{"formula": "reaction tmeda* → CH3N(CH3)CH2CHN(CH3)CH3* + H* on Si-terminated CoSi2(111)", "case": "tmeda: tetramethylethylenediamine", "xc": "rev-vdW-DF2", "remark": "this method missed its lab check", "activation barrier from the adsorbed reactant [eV]": 1.13, "energy of the transition state relative to the gas-phase reactant [eV]": -0.51}
{"formula": "the reaction CH2OH* → HCHO* + H* on Ni(111)", "xc": "rev-vdW-DF2", "remark": "this method missed its lab check", "activation barrier from the adsorbed reactant [eV]": 0.68}
{"formula": "surface reaction CHCHCHC* → CHCHC* + CH* on the Si termination of HfSi(210) indexed with b < c < a", "xc": "RPBE//rev-vdW-DF2", "activation barrier from the adsorbed reactant [eV]": 1.44}
{"formula": "H2 dissociation (H2* → 2 H*) on Ru(0001) with 2.5 preadsorbed Cp ligands per nm²", "case": "1.59 nm² cell", "xc": "r2SCAN+rVV10//rev-vdW-DF2", "remark": "the same calculation in rev-vdW-DF2 missed its lab check on clean surfaces' barriers; an adsorbed state may be short-lived; the top lies below the separated reactants or products", "activation barrier from the adsorbed reactant [eV]": -0.04}